Simulation summary

| Compound | System | Theory | Remark | Result |
|---|---|---|---|---|
| amorphous oxide with a metal composition of In:Ga:Zn = 5:1:3 | Zn atom (bonded to 4 O at 1.93 to 2.11 Å), defect-free, quenched sample 2 | HSE06 on r2SCAN geometries | such values missed their lab check; a learned potential made the glass | quadrupole coupling C_Q of ⁶⁷Zn 29.7 MHz |
| monoclinic (P21/c) Hf0.5Zr0.5O2 | clamped to the polar phase's (001) plane at -1% biaxial strain, in its own lowest orientation, one quasi-random Hf16Zr16O64 cell | HSE06 on r2SCAN+rVV10 geometries | not checked against measurements | energy relative to the polar Pca21 film -53.6 meV per formula unit |
| NH2/NH-terminated amorphous Si3N4 (4.3 NH2/nm², 4.3 NH/nm²) | tricarbonyl(1,3-cyclohexadiene)ruthenium adsorbed on a full inhibitor layer of acetylacetone (enol) (bound by Hacac + NH2* → C5H7O2* + NH3; 3.4 per nm²), 1.16 nm² cell, gas at 10 Pa | transition-state theory on r2SCAN+rVV10 | not checked against measurements; one patch of a glass that a learned potential made; the slab has a lower form; with estimated vibrations | log10 of the equilibrium fractional coverage by the intact molecule, ignoring reactions (250 °C) -9.0 |
| water interstitial (H2O or 2 OH) in amorphous In-Ga-Zn oxide of atomic ratio In:Ga:Zn = 2:1:2 | - | HSE06 (relaxed in HSE06) | a learned potential made the glass; not checked against measurements, and a related check on crystals missed | standard deviation over sites beside voids of the energy as two hydroxyls less that as the whole molecule 0.25 eV |
| freestanding AlN thin film with (0001) orientation and 10 cation layers derived from the wurtzite structure (P63mc) | 2×2 cell, with 1 × (N³⁻ added on the positive face and N³⁻ taken off on the negative face) per 33 Å² cell | r2SCAN+rVV10 | not checked against measurements | polar displacement in the film's middle as a share of the bulk's (along the bulk's direction) 99 %; polar displacement of the cations relative to the anions in the film's middle (in-plane magnitude) 0.000 Å; polar displacement of the cations relative to the anions in the film's middle (toward the positive face) 0.584 Å |
| Ir(111) surface with an adatom | added Ir atom (originally bonded to 3 Ir) carrying 2 HCOO, 1.59 nm² cell | r2SCAN+rVV10 | - | Bader charge of the Ir atom 0.50 e; total Bader charge of the ligands -1.10 e; outward displacement of the Ir atom -0.12 Å; length of the Ir atom's shortest bond to the surface 2.40 Å; number of the Ir atom's remaining bonds to the surface 3 |
| α-cristobalite SiO2(101) with 4.9 single silanols per nm² | reaction O-Si(nPr)(OMe)2* + H → O-Si(OMe)2* + C3H8 (ligand's removal by a hydrogen atom; following O-H* + Si(nPr)(OMe)3 → O-Si(nPr)(OMe)2* + MeOH; the grafted Si is bonded to one O of the surface), 1.63 nm² cell | ωB97M-V//r2SCAN+rVV10 | not checked against measurements | adsorption energy before reaction (negative if bound) 0.03 eV; reaction energy (from the separated reactants to the separated products) -0.16 eV; reaction energy (from the separated reactants to the adsorbed products, before desorption) -0.49 eV; desorption energy of the gaseous product 0.33 eV |
| 3C-SiC | scandium at the silicon position, charge -1 | r2SCAN + T-matrix | not checked against measurements; the defect's scattering is probably a little low; a weak resonance can come from the cell's size | resonant phonon-scattering frequency 6.0 THz |
| aqueous-phase conversion of H3PO4 and Zr(OH)3(OSi(OH)3) to Zr(OH)3(OP(O)(OH)2) and Si(OH)4 | undissociated molecules at 1 mol/L in pure water, no explicit solvent | ωB97M-V/C-PCM//B3LYP-D4 | checked against only a few measurements | Gibbs energy of reaction at 25 °C 2.7 kJ/mol |
| Er-doped wurtzite AlN with Er on 8.33% of cation sites | stress-free, one quasi-random Al44Er4N48 cell, uniform polarization reversal through the layered hexagonal structure | r2SCAN+rVV10 | this method missed its lab check; real films switch at far lower fields | intrinsic coercive field from the path's steepest slope (forward) 28.6 MV/cm; intrinsic coercive field from the path's steepest slope (backward) 28.5 MV/cm |
| gaseous SnF(OH)2 | name: fluorodihydroxotin | CCSD(T)//ωB97X-D3(BJ) | not checked against measurements | vertical ionization energy 9.57 eV; adiabatic ionization energy 8.65 eV; vertical electron affinity 2.65 eV; adiabatic electron affinity 3.39 eV; anion vertical detachment energy 4.02 eV |
| CH3NH2 adsorbate on W(110) | - | RPBE//rev-vdW-DF2 | the same calculation in rev-vdW-DF2 missed its lab check | adsorption energy (negative if bound) -0.76 eV; formation energy (against CH4(g), NH3(g) and H2(g)) 0.40 eV |
| the gas-phase reaction AsMe2(NH2) → AsMe2 + NH2 | - | a collision-limit estimate on PBE0-D3(BJ) | not checked against measurements | log10 of an upper bound on the high-pressure rate constant in s⁻¹ (200 °C) -12.9; log10 of an upper bound on the high-pressure rate constant in s⁻¹ (300 °C) -7.5; log10 of an upper bound on the high-pressure rate constant in s⁻¹ (400 °C) -3.8 |
| aqueous cleavage of the Si-O bond of Si(CH3)2-O in the ring Si(CH3)2O(SiH2O)2 (a cluster model of a low-k organosilicate) by OH⁻ | 3 further explicit waters, etchant at 1 mol/L, associative path | B3LYP-D4/C-PCM | this method missed its lab check | Gibbs energy rise at 25 °C (between the two points that set ωB97M-V's barrier) 63.4 kJ/mol |
| the reactant complex of the gas-phase abstraction MoO2Cl2 + SiCl3 → MoO2Cl + SiCl4 | doublet | ωB97M-V//ωB97X-D3(BJ) | not checked against measurements | enthalpy at 298 K relative to the separated reactants -10.4 kJ/mol |
| Al_Si at the CoSi2(111)/Ti(0001) coincidence interface (Si-terminated CoSi2) | one solute atom per 0.86 nm², matched at 7:12 surface cells, rotated by 10.9°, Ti strained by -2.2% and -2.2% | GGA-PBEsol | not checked against measurements; an idealized interface, with no sites tried inside the Ti; the partner has distorted; the interface was relaxed in a higher electronic state | segregation energy from a substitutional site in bulk CoSi2 (negative if bound) (most stable site) -0.32 eV |